{"formula": "Fe₃Mo", "sg": "Pm3̄n", "case": "lattice fixed to that of CrFe₃", "xc": "DFT (PBEsol)", "density of electronic states g(E) within roughly 0.2 eV on either side of the Fermi level [states/eV per atom]": 0.792, "spin polarization ratio near the Fermi energy [%]": -34.00, "G_Hill [GPa]": 108.2, "Young's modulus (Voigt–Reuss–Hill average) [GPa]": 293.3, "c11 [GPa]": 617.4, "c12 [GPa]": 195.4}
{"formula": "Ti2SiGe3", "sg": "C2", "xc": "DFT (r2SCAN)", "density of electronic states g(E) within roughly 0.2 eV on either side of the Fermi level [states/eV per atom]": 0.335}